AlH(CH3)2 adsorbate on the CoAl(110) slab with mixed Al–Co termination and a pre-existing adlayer of 3.3 CH2CHCH2 units per nm², 0.91 nm² of surface per periodic cell by rev-vdW-DF2 → shortest bond from adsorbate Al to surface Co 2.48 Å, shortest bond from adsorbate Al to surface Al 2.89 Å, shortest bond from adsorbate H to surface Co 1.54 Å, longest Al-C bond length within the adsorbate 2.01 Å, Al-H bond length within the adsorbate 1.90 Å